{"formula": "bare (110) face of tungsten", "case": "reaction C8H20NSi* → CH2* + C7H18NSi* at a full inhibitor layer of butyl(dimethylamino)dimethylsilane (bound by SiMe2(nBu)(NMe2) → SiC8H20N* + ½ H2; 2.0 per nm²), slab cell with a surface area of 1.48 nm²", "xc": "r2SCAN+rVV10", "remark": "this method missed its lab check on layers' densities and losses; the products may lie far above their lowest places", "ΔE_r (products adsorbed on the surface) [eV]": -0.92}
{"formula": "bare noncrystalline HfO2", "case": "reaction Ru(dmbd)(CO)3 → Ru(dmbd)(CO)2* + CO (Ru(dmbd)(CO)3 = tricarbonyl(2,3-dimethylbutadiene)ruthenium), slab cell with a surface area of 1.19 nm²", "xc": "rev-vdW-DF2//r2SCAN+rVV10", "remark": "not checked against measurements; one patch of a glass that a learned potential made", "energy change of reaction from isolated reactants to adsorbed products [eV]": 0.03, "ΔE_r for non-interacting reactants going to non-interacting products [eV]": 0.06}
{"formula": "bare (100) face of TiN", "case": "reaction [C2H3O2]* + Mo(CO)6 → [C2H3O2]Mo(CO)5* + CO at a full inhibitor layer of acetic acid (bound by AcOH → C2H3O2* + ½ H2; 5.6 per nm²), less one molecule per cell,, slab cell with a surface area of 1.78 nm²", "xc": "rev-vdW-DF2//r2SCAN+rVV10", "remark": "not checked against measurements; other bonds change too", "energy change of reaction from isolated reactants to adsorbed products [eV]": 0.42}
{"formula": "amorphous SiO2 with 4.1 OH per nm², carrying the product of O-H* + WCl5 → O-WCl4* + HCl", "case": "reaction WCl4* + H2 → WHCl3* + HCl, 1.45 nm² cell", "xc": "HSE06-D3(BJ)//r2SCAN+rVV10", "remark": "not checked against measurements; one patch of a glass that a learned potential made; the precursor's own reaction is doubtful; the slab has a lower form", "energy change of reaction from isolated reactants to adsorbed products [eV]": 0.72, "ΔE_r for non-interacting reactants going to non-interacting products [eV]": 1.12, "desorption energy E_des of the gas-phase product [eV]": 0.40}
{"formula": "amorphous MoO3 with 4.1 OH per nm² (a model of molybdenum's native oxide), carrying the product of Mo(MeCp)(CO)2(NO) → Mo(MeCp)(CO)(NO)* + CO", "case": "reaction Mo(MeCp)(CO)(NO)* + H2 → MoH(MeCp)(CO)(NO)* + H* (with that H on an atom that held the fragment, with further changes of bonds), slab cell with a surface area of 1.46 nm²", "xc": "optB88-vdW//r2SCAN+rVV10", "remark": "not checked against measurements; one patch of a glass that a learned potential made; other bonds change too; the precursor's own reaction is doubtful", "energy change of reaction from isolated reactants to adsorbed products [eV]": -0.16}
{"formula": "bare Cu(111)", "case": "reaction HfCl4 → HfCl3* + Cl* at a full inhibitor layer of phenol (bound by phenol → C6H5O* + ½ H2; 4.7 per nm²), less one molecule per cell,, 1.48 nm² cell", "xc": "optB88-vdW//r2SCAN+rVV10", "remark": "not checked against measurements; the inhibitors move aside, over an unknown barrier", "energy change of reaction from isolated reactants to adsorbed products [eV]": 0.01}
{"formula": "amorphous WO3 with 4.1 OH per nm² (a model of tungsten's native oxide)", "case": "reaction [C4H9O3P]H* + Hf(NMe2)4 → [C4H9O3P]Hf(NMe2)3* + HNMe2 (Hf(NMe2)4 = tetrakis(dimethylamido)hafnium) at a full inhibitor layer of butylphosphonic acid (bound by BuPO3H2 + OH* → PC4H10O3* + H2O; 1.4 per nm²), less one molecule per cell,, 1.46 nm² cell", "xc": "r2SCAN+rVV10", "remark": "not checked against measurements; may be too low, as electrons probably enter the slab's coarsely sampled conduction band; one patch of a glass that a learned potential made", "energy change of reaction from isolated reactants to adsorbed products [eV]": -2.99, "ΔE_r for non-interacting reactants going to non-interacting products [eV]": -1.83}
{"formula": "bare (0001) face of ruthenium", "case": "reaction Ru(acac)3 → C15H20O6Ru* + H* (by C-H scission; Ru(acac)3 = tris(acetylacetonato)ruthenium) at a full inhibitor layer of butanethiol (bound by BuSH → C4H9S* + ½ H2; 5.7 per nm²), less one molecule per cell,, slab cell with a surface area of 1.57 nm²", "xc": "optB88-vdW//r2SCAN+rVV10", "remark": "not checked against measurements; a product has no bond to the surface, and might desorb", "energy change of reaction from isolated reactants to adsorbed products [eV]": -0.47}
{"formula": "amorphous Al2O3 with 7.2 OH per 100 Å² of surface", "case": "reaction MoCl5 → MoCl4* + Cl* at a full inhibitor layer of benzoic acid (bound by PhCOOH + OH* → C7H5O2* + H2O; 4.5 per nm²), less one molecule per cell,, slab cell with a surface area of 1.11 nm²", "xc": "rev-vdW-DF2//r2SCAN+rVV10", "remark": "not checked against measurements; a product has no bond to the surface, and might desorb; a surface atom is drawn up, over an unknown barrier; one patch of a glass that a learned potential made; the slab has a lower form", "energy change of reaction from isolated reactants to adsorbed products [eV]": -0.94}
{"formula": "Si0.5Ge0.5(100)-(2×1), with one H on each dimer atom", "case": "reaction Ge-H* + SiH3Cl → Ge-Cl* + SiH4, 1.22 nm² cell", "xc": "optB88-vdW//r2SCAN+rVV10", "remark": "not checked against measurements; one random arrangement of the alloy", "energy change of reaction from isolated reactants to adsorbed products [eV]": -0.24, "ΔE_r for non-interacting reactants going to non-interacting products [eV]": -0.02, "desorption energy E_des of the gas-phase product [eV]": 0.22}
{"formula": "bare (0001) face of cobalt", "case": "reaction Hf(NEtMe)4 → Hf(NEtMe)3* + NEtMe* (Hf(NEtMe)4 = tetrakis(ethylmethylamido)hafnium), slab cell with a surface area of 1.47 nm²", "xc": "RPBE//r2SCAN+rVV10", "remark": "not checked against measurements", "energy of the adsorbed products relative to the separated reactants, with surface annealing [eV]": 0.56}
{"formula": "bare Ir(111)", "case": "reaction [C4H9S]* + HfCl4 → Cl* + [C4H9S]HfCl3 at a full inhibitor layer of butanethiol (bound by BuSH → C4H9S* + ½ H2; 5.7 per nm²), 1.59 nm² cell", "xc": "r2SCAN+rVV10", "remark": "not checked against measurements", "energy change of reaction from isolated reactants to adsorbed products [eV]": 0.51, "ΔE_r for non-interacting reactants going to non-interacting products [eV]": 1.57}
{"formula": "a-Si3N4 with 4.3 NH2/nm² and 4.3 NH/nm²", "case": "reaction Ru(acac)2(CO)2 → Ru(acac)2(CO)* + CO (Ru(acac)2(CO)2 = bis(acetylacetonato)dicarbonylruthenium), slab cell with a surface area of 2.33 nm²", "xc": "HSE06-D3(BJ)//r2SCAN+rVV10", "remark": "not checked against measurements; its edge-sharing tetrahedra may be unusually reactive; one patch of a glass that a learned potential made; the slab has a lower form", "energy change of reaction from isolated reactants to adsorbed products [eV]": -0.50, "ΔE_r for non-interacting reactants going to non-interacting products [eV]": -0.21, "desorption energy E_des of the gas-phase product [eV]": 0.29}
{"formula": "bare (110) face of molybdenum", "case": "reaction MoO2Cl2 → MoO2Cl* + Cl* at a full inhibitor layer of butyltrihydroxysilane (bound by Si(nBu)(OH)3 → SiC4H11O3* + ½ H2; 5.2 per nm²), slab cell with a surface area of 1.54 nm²", "xc": "rev-vdW-DF2//r2SCAN+rVV10", "remark": "not checked against measurements; includes a rearrangement of the surface; the inhibitors move aside, over an unknown barrier; the reference layer relaxed to a lower form", "energy change of reaction from isolated reactants to adsorbed products [eV]": 0.93}